DFT results

Sc2GaAl3N6 [C2/m]; DFT-PBE; mean interatomic distance between scandium and its 6 nearest neighbouring atoms: 2.202 Å; mean interatomic distance between gallium and its 6 nearest neighbouring atoms: 2.161 Å
YSc₂Al₃N₆ [P2/m]; DFT-PBEsol; mean interatomic distance between scandium and its 6 nearest neighbouring atoms: 2.188 Å; mean interatomic distance between aluminum and its 6 nearest neighbouring atoms: 2.216 Å
ordered ScTa₀.₅Nb₀.₅O₄ [P2]; DFT-PBEsol; mean interatomic distance between scandium and its 6 nearest neighbouring atoms: 2.106 Å
ScF₃ [R3̄c]; DFT-PBE; mean interatomic distance between scandium and its 6 nearest neighbouring atoms: 2.029 Å